DFT results

orthorhombic Pt₂GeSi (#31) / r2SCAN meta-GGA / theoretical density: 12.94 g/cm³ / energy above the convex hull of competing phases: 17 meV per atom / energy of cohesion: 5.55 eV/atom / electronic density of states at the Fermi level N(E_F): 0.22 per eV per atom
tetragonal NbPt₅Si₂ (#124) / r2SCAN+rVV10 / theoretical density: 15.69 g/cm³ / energy above the convex hull of competing phases: 258 meV per atom / energy of cohesion: 6.39 eV/atom / electronic density of states at the Fermi level N(E_F): 0.51 per eV per atom
tetragonal Ni₆SnTe₂ (#107) / GGA-PBEsol / theoretical density: 9.06 g/cm³ / energy above the convex hull of competing phases: 6 meV per atom / electronic density of states at the Fermi level N(E_F): 0.59 per eV per atom
monoclinic HfTi₂SnC₂Sb (#10) / r2SCAN meta-GGA / theoretical density: 7.66 g/cm³ / energy of cohesion: 5.98 eV/atom / electronic density of states at the Fermi level N(E_F): 0.241 per eV per atom